Computed values

We ran revTPSS on Co3Cu5 [P2/m] and found that its density of states within about 0.2 eV of the Fermi energy is 0.667 states/eV per atom, its spin polarization ratio near the Fermi energy is -52.79 % and its largest single-site spin moment (m_max) is 1.782 Bohr magnetons.
When AlNbO6Pb2 [Pmm2] (+1.5% biaxial strain in the (001) plane) is calculated with PET-MAD-S 1.6 (machine-learned potential), the V/N is 12.5 A^3/atom.
When CsFe3O6Rb4 [I-42d] is calculated with PBE+U, the V/N is 21.3 A^3/atom.
We ran vdW-DF-C09 on ordered Si1.5Ge0.5C [Imm2] and found that its density of states within about 0.2 eV of the Fermi energy is 0.130 states/eV per atom.